Computed values

DFT (r2SCAN) run on Mn3NiAl4 (Pmmm) finished: mean Bader basin volume (Mn) = 16.1 Å³, mean Bader basin volume (Ni) = 17.8 Å³, mean Bader basin volume (Al) = 9.9 Å³
DFT (r2SCAN) run on Sr7Ca2 (P-62m) finished: mean Bader basin volume (Sr) = 48.4 Å³, mean Bader basin volume (Ca) = 71.2 Å³
DFT (r2SCAN) run on PuPO (Cmcm) finished: mean Bader basin volume (Pu) = 17.6 Å³, mean Bader basin volume (P) = 20.6 Å³, mean Bader basin volume (O) = 11.3 Å³
DFT (r2SCAN) run on Zr3Zn5 (Amm2) finished: mean Bader basin volume (Zr) = 16.7 Å³, mean Bader basin volume (Zn) = 17.9 Å³
DFT (r2SCAN) run on La3PdSi3 (C2/m) finished: mean Bader basin volume (La) = 24.1 Å³, mean Bader basin volume (Pd) = 23.8 Å³, mean Bader basin volume (Si) = 25.1 Å³
DFT (r2SCAN) run on Ti2CuB2 (Cmmm) finished: mean Bader basin volume (Ti) = 9.3 Å³, mean Bader basin volume (Cu) = 15.7 Å³, mean Bader basin volume (B) = 9.8 Å³
DFT (r2SCAN) run on Sc5Cu2Bi (I4/mcm) finished: mean Bader basin volume (Sc) = 14.0 Å³, mean Bader basin volume (Cu) = 27.6 Å³, mean Bader basin volume (Bi) = 41.0 Å³
DFT (r2SCAN) run on PdRhO2 (R-3m) finished: mean Bader basin volume (Pd) = 18.1 Å³, mean Bader basin volume (Rh) = 11.4 Å³, mean Bader basin volume (O) = 9.3 Å³
r2SCAN+U run on InAlVF6 (P312) finished: mean Bader basin volume (In) = 31.4 Å³, mean Bader basin volume (Al) = 3.0 Å³, mean Bader basin volume (V) = 11.1 Å³, mean Bader basin volume (F) = 15.4 Å³
DFT (r2SCAN) run on CaAu6Sn (P-1) finished: mean Bader basin volume (Ca) = 12.8 Å³, mean Bader basin volume (Au) = 22.0 Å³, mean Bader basin volume (Sn) = 18.5 Å³
r2SCAN+U run on Zn2Ni3O8 (C2/m) finished: mean Bader basin volume (Zn) = 9.6 Å³, mean Bader basin volume (Ni) = 6.6 Å³, mean Bader basin volume (O) = 10.9 Å³
r2SCAN+rVV10 run on Cs2NaAsBr6 (Fm-3m) finished: mean Bader basin volume (Cs) = 39.0 Å³, mean Bader basin volume (Na) = 9.0 Å³, mean Bader basin volume (As) = 15.4 Å³, mean Bader basin volume (Br) = 38.2 Å³